When the reaction Hf(MeCp)2Me(OMe) → C14H19HfO* + H* (by C-H scission; Hf(MeCp)2Me(OMe) = methoxo(methyl)bis(methylcyclopentadienyl)hafnium) at a full inhibitor layer of trimethoxy(propyl)silane (bound by Si(nPr)(OMe)3 → SiC6H15O3* + ½ H2; 1.9 per nm²), less one molecule per cell, on pristine Ru(0001) (1.57 nm² cell) is calculated with r2SCAN+rVV10 (remark: an unconfirmed saddle; other bonds change too), the q<sub>Bader</sub> of the reacting C atom at the transition state is -0.49 e and the q<sub>Bader</sub> of the reacting H atom at the transition state is -0.06 e.

We ran r2SCAN+rVV10 on the reaction Ta(NMe2)5 → C10H29N5Ta* + H* (by C-H scission; Ta(NMe2)5 = pentakis(dimethylamido)tantalum) at a full inhibitor layer of acetic acid (bound by AcOH → C2H3O2* + ½ H2; 6.7 per nm²), less one molecule per cell, on pristine Cu(111) (1.48 nm² cell) (remark: the inhibitors move aside, over an unknown barrier) and found that its q<sub>Bader</sub> of the reacting C atom at the transition state is 0.54 e and its q<sub>Bader</sub> of the reacting H atom at the transition state is -0.22 e.

When the reaction Ru(EtCp)2 → C14H17Ru* + H* (by C-H scission; Ru(EtCp)2 = bis(ethylcyclopentadienyl)ruthenium) at a full inhibitor layer of (dimethylamino)trimethylsilane (bound by SiMe3(NMe2) → SiC5H14N* + ½ H2; 2.0 per nm²) on pristine W(110) (1.48 nm² cell) is calculated with r2SCAN+rVV10 (remark: the inhibitors move aside, over an unknown barrier), the q<sub>Bader</sub> of the reacting C atom at the transition state is -0.28 e and the q<sub>Bader</sub> of the reacting H atom at the transition state is -0.15 e.

We ran r2SCAN+rVV10 on the reaction PhPO3H2 → C6H6O3P* + H* (by C-H scission; PhPO3H2 = phenylphosphonic acid) on pristine Mo(110) (1.12 nm² cell) and found that its q<sub>Bader</sub> of the reacting C atom at the transition state is -0.42 e and its q<sub>Bader</sub> of the reacting H atom at the transition state is -0.17 e.

We ran r2SCAN+rVV10 on the reaction O-SiH(NMe2)2* + NH2 → O-SiH(NMe2)(NMeCH2)* + NH3 (hydrogen abstraction by a radical; following O-H* + SiH(NMe2)3 → O-SiH(NMe2)2* + HNMe2; the grafted Si is bonded to one O of the surface) on α-cristobalite SiO<sub>2</sub>(101) slab with 4.9 single Si–OH groups per square nanometer of surface (1.63 nm² cell) (remark: charges from the smooth valence density) and found that its Bader partial charge q of the C reaction center in the transition state is 0.41 e, its Bader partial charge q of the H reaction center in the transition state is 0.18 e and its Bader partial charge q of the N reaction center in the transition state is -0.99 e.